{"formula": "monoclinic HfO2", "sg": "P21/c, #14", "case": "missing oxygen atom, O site surrounded by 3 Hf atoms averaging 2.08 Å away, m_tot(q = +1) = 1 μB, m_tot(q = 0) = 0 μB, q = 0 not in its ground-state configuration", "xc": "r²SCAN", "remark": "the host also self-traps holes; such values missed their lab check", "emission FWHM at 0 K for hole capture in charge state 0 [eV]": 0.47}